Calculated properties

Compound	Space group	Case	Theory	Remark	Vacuum work function [eV]
Y6Al2C	Fm-3m	(111) surface, 11.1 Å film	HISS	-	3.71
(010) orthorhombic Ti6O surface	Cmmm	12.2 Å film	r2SCAN meta-GGA	-	3.45
CrP4	-	film, in (001) orientation,, about 11 Å thick, with Sb for the outermost P	DFT-LDA	-	4.69
(10-10) hexagonal PtScY surface	P-62m	6.1 Å film	GGA-PBEsol	-	3.05
(110) tetragonal IrTaHf2 surface	P4/mmm	4.6 Å film	HSE06 hybrid DFT	-	4.09
Zr5MoRh4	P4/mmm	(110) surface, 9.3 Å film	rMS-RPBEl	-	3.76
Pt2Ni3	I4/mmm	(110) surface, 5.7 Å film	HSEsol	doubtful: the cells may be in different spin or electronic states, so their differences needn't come from the stated change	5.05
Zr4NiCu	I422	(100) surface, 13.1 Å film	DFT-LDA	-	3.42
(001) monoclinic Al4CuPt surface	C2/m	21.1 Å film	HSE06 hybrid DFT	-	4.46
(100) orthorhombic Ti2HfC surface	Cmmm	9.2 Å film	GGA-PBEsol	-	4.11
Cu2Ge	P4/nmm	(001) surface, 11.9 Å film	HSE06 hybrid DFT	doubtful	4.64
Ga2Ir4SrGe4	-	film, in (001) orientation,, about 9 Å thick (on the ordered crystal's own axes), with Si for the outermost Ge	mBEEF	-	4.90
(100) orthorhombic ordered Mg0.6Zn0.4 surface	Immm	8.8 Å film	MS0	-	4.01
(010) monoclinic Ga2PdY2 surface	C2/m	6.4 Å film	HSE06 hybrid DFT	-	3.76
(110) orthorhombic GaInAuCa surface	Cmc21	12.5 Å film	MS1	-	2.95
La3Al4Ge2	C2/m	(010) surface, 4.3 Å film	v2-sregTM	-	3.11
(110) tetragonal Zr5C2N3 surface	I4/mmm	6.9 Å film	r²SCAN+rVV10	-	2.72
Sn2Ti2ZrSe10	-	neutral v_Sn defect in a sheet, 30-atom cell	LAK	doubtful	5.91
(010) orthorhombic CaBa5 surface	Amm2	8.5 Å film	GGA-PBEsol	doubtful: the cells may differ in a second way, such as a distortion that only some of them made, so their differences needn't come from the stated change	2.42
(10-10) InTi2N MAX phase surface	-	10.6 Å film	HSE06 hybrid DFT	-	3.61
(100) orthorhombic SnAu surface	Pnma	13.0 Å film	r2SCAN meta-GGA	-	4.49
Ca6GaAl	I4/mmm	(100) surface, 13.1 Å film	HSE06 hybrid DFT	-	3.01
(10-10) hexagonal Ga3RhY2 surface	P63/mmc	4.7 Å film	r²SCAN+rVV10	-	3.05
(100) orthorhombic In3AsSb2 surface	Cmc21	8.7 Å film	r2SCAN meta-GGA	-	4.34